Calculated properties

According to HSE06 + SOC, hole transport in high-temperature monoclinic bismuth(III) phosphate has a maximum power factor divided by relaxation time at room temperature of 9.9 ×10¹⁰ W/(m K² s), a maximum power factor divided by relaxation time at 600 K of 35 ×10¹⁰ W/(m K² s) and a maximum power factor divided by relaxation time at 900 K of 64 ×10¹⁰ W/(m K² s).

At the r²SCAN + SOC level, Al6Ge5 in R-3c (remark: The undoped crystal's own electrons and holes change the coefficient by 10 μV/K or more up to 10¹⁸ per cm³ at 600 K and up to 10¹⁹ at 900 K, and the second set's often at heavier doping and lower temperature too. Those values, of which some even have their sign reversed, hang on the gap, and on giving electrons and holes the same relaxation time. r2SCAN usually makes a gap too narrow. HSE06 gives these bands a gap of 0.78 eV) shows a S (undoped, τ ∝ 1/DOS, 300 K) of 466 uV/K, a S (undoped, τ ∝ 1/DOS, 600 K) of 239 uV/K and a S (undoped, τ ∝ 1/DOS, 900 K) of 140 uV/K.

At the r²SCAN+U and HSE06 level, Sr6BiFe(BO3)6 in R-3 shows an optical dielectric constant of 3.24, a lattice contribution to the permittivity ε_latt of 9.85, a refractive index (RI) of 1.80, a n_max − n_min of 0.064, a normal-incidence reflectivity from ε∞ of 0.081 and an optical polarizability of 40.9 Å³ per formula unit.

At the r²SCAN + SOC level, lanthanum trihydride (LaH3) in Fm-3m (remark: The undoped crystal's own electrons and holes change the coefficient by 10 μV/K or more up to 10¹⁸ per cm³ at 300 K, up to 10¹⁹ at 600 K and up to 10²⁰ at 900 K, and the second set's often at heavier doping and lower temperature too. Those values hang on the gap, and on giving electrons and holes the same relaxation time. r2SCAN usually makes a gap too narrow. HSE06 gives these bands a gap of 0.21 eV) shows a S (undoped, τ ∝ 1/DOS, 300 K) of 195 uV/K, a S (undoped, τ ∝ 1/DOS, 600 K) of 134 uV/K and a S (undoped, τ ∝ 1/DOS, 900 K) of 110 uV/K.